Calculated properties

Within BEEF-vdW, a neutral Zr vacancy (7-fold site) in hexagonal Zr5Si4 (P6_3/mcm) (36-site supercell) is found to have an electronic density of states near the Fermi level (within about 0.4 eV) of 0.592 states/eV per atom.
Within r²SCAN, a neutral Co antisite on the Fe site (site 1 of 2) in monoclinic ZrFeCo2 (C2/m) (36-site supercell) is found to have an electronic density of states near the Fermi level (within about 0.4 eV) of 0.893 states/eV per atom, a degree of spin polarisation around E_F of -40.05 %, a M_tot per cell of 40.03 Bohr magnetons and a largest atomic spin magnetic moment of 2.798 Bohr magnetons.
Mn5Si3-type Y5Si3 was studied in HSEsol, where its electronic density of states near the Fermi level (within about 0.4 eV) equals 0.431 states/eV per atom.
A neutral W antisite on the Mo site (next to 2 Ta and 6 W) in orthorhombic TaW5Mo6 (Immm) (24-site supercell) was studied in HSE12, where its electronic density of states near the Fermi level (within about 0.4 eV) equals 0.330 states/eV per atom.